Compound	Symmetry	Case	Method	Result
Hf15Pb6C10	C2/m	-	DFT (r2SCAN)	magnetization M 0.00 μ_B/atom
Li2CdSiTe4	I-4	(101) surface	r2SCAN+rVV10	surface energy σ 0.39 J m⁻²
CuMnPO4	Cmcm	-	r2SCAN+U	bulk modulus 136 GPa
Na4BeGaGe4O12(OH)	P1	-	DFT (r2SCAN)	hole self-trapping energy 1.45 eV; hole polaron level above the VBM 2.91 eV